r2SCAN meta-GGA gives Hf5Fe4Ru (P4/mmm, No. 123) an avg. Bader charge (Hf) of 1.33 e, an avg. Bader charge (Fe) of -1.27 e and an avg. Bader charge (Ru) of -1.60 e.

r2SCAN meta-GGA gives La3IrAu (Cmcm, No. 63) an avg. Bader charge (La) of 1.27 e, an avg. Bader charge (Ir) of -2.07 e and an avg. Bader charge (Au) of -1.75 e.

r2SCAN meta-GGA predicts that Fe2ZnGa (P4/mmm, No. 123) has an avg. Bader charge (Fe) of 0.11 e, an avg. Bader charge (Zn) of -0.08 e and an avg. Bader charge (Ga) of -0.13 e.

r2SCAN meta-GGA predicts that Ca2Rh5AlSi2 (P4/mbm) has an avg. Bader charge (Ca) of 1.34 e, an avg. Bader charge (Rh) of -1.15 e, an avg. Bader charge (Al) of 1.52 e and an avg. Bader charge (Si) of 0.77 e.

r2SCAN meta-GGA gives Ba2Mg5In3 (P-4m2, No. 115) an avg. Bader charge (Ba) of 1.17 e, an avg. Bader charge (Mg) of 0.25 e and an avg. Bader charge (In) of -1.19 e.

r²SCAN+rVV10 predicts that C18H20Ag2N4O6S2 (P-1) has an avg. Bader charge (Ag) of 0.59 e, an avg. Bader charge (C) of 0.17 e, an avg. Bader charge (O) of -1.32 e, an avg. Bader charge (N) of -1.29 e, an avg. Bader charge (H) of 0.12 e and an avg. Bader charge (S) of 3.15 e.

r²SCAN+rVV10 gives Ta2VSe6 (C2/m, No. 12) an avg. Bader charge (Ta) of 1.86 e, an avg. Bader charge (V) of 1.29 e and an avg. Bader charge (Se) of -0.83 e.

r2SCAN meta-GGA predicts that SrCaY2In4 (R-3m, No. 166) has an avg. Bader charge (Sr) of 1.24 e, an avg. Bader charge (Ca) of 1.31 e, an avg. Bader charge (Y) of 1.45 e and an avg. Bader charge (In) of -1.36 e.

r2SCAN meta-GGA gives VPd3Pt2 (Cmmm, No. 65) an avg. Bader charge (V) of 1.37 e, an avg. Bader charge (Pd) of -0.14 e and an avg. Bader charge (Pt) of -0.47 e.

r2SCAN meta-GGA gives La2PtAl6Ge4 (R-3m) an avg. Bader charge (La) of 1.48 e, an avg. Bader charge (Pt) of -4.45 e, an avg. Bader charge (Al) of 1.81 e and an avg. Bader charge (Ge) of -2.34 e.

r²SCAN+rVV10 predicts that BaGaBi2 (P4/mmm, No. 123) has an avg. Bader charge (Ba) of 1.15 e, an avg. Bader charge (Ga) of -0.10 e and an avg. Bader charge (Bi) of -0.53 e.

r2SCAN meta-GGA predicts that La3Si5 (Cmcm, No. 63) has an avg. Bader charge (La) of 1.35 e and an avg. Bader charge (Si) of -0.81 e.